Ti-segregated Ir(111)/wz-AlN(000-1) coincidence interface, N-terminated, substituting on the most compressed Ir site, one solute atom per 0.77 nm², matched at 4:3 surface cells, rotated by 30°, AlN strained by 1% and 1%
functional: r2SCAN
remark: not checked against measurements; an idealized interface, with no sites tried inside the AlN
ΔE_seg (bulk Ir substitutional reference, negative = exothermic segregation): 0.23 eV

Mg impurity at the Σ9 (114)[1-10] symmetric tilt grain boundary in face-centered cubic Ir, one solute atom per 1.25 nm²
functional: RPBE
remark: the same calculation in r2SCAN missed its lab check
solute binding energy at the most stable site relative to a substitutional site in bulk Ir, negative if bound: -0.75 eV

W at the Ir(111)/TiN(111) coincidence interface with N-terminated TiN, one solute atom per 1.02 nm², matched at 16:13 surface cells, rotated by 13.9°, TiN strained by 0.8% and 0.8%
functional: RPBE
remark: not checked against measurements; an idealized interface, with no sites tried inside the TiN
solute binding energy at the most stable site relative to a substitutional site in bulk Ir, negative if bound: -0.35 eV

Zr at the Ir(111)/β-Si₃N₄(0001) coincidence interface, substituting on the most open Ir site, one solute atom per 1.60 nm², matched at 25:3 surface cells, rotated by 30°, Si3N4 strained by 3.2% and 3.2%
functional: r2SCAN
remark: not checked against measurements; an idealized interface, with no sites tried inside the Si3N4
ΔE_seg (bulk Ir substitutional reference, negative = exothermic segregation): -1.51 eV

Sn at the coincidence interface of Ir(111) with Si-terminated 3C-SiC(111), one solute atom per 0.77 nm², matched at 4:3 surface cells, rotated by 30°, SiC strained by 1.9% and 1.9%
functional: PBEsol
remark: not checked against measurements; an idealized interface, with no sites tried inside the SiC
solute binding energy at the most stable site relative to a substitutional site in bulk Ir, negative if bound: -0.72 eV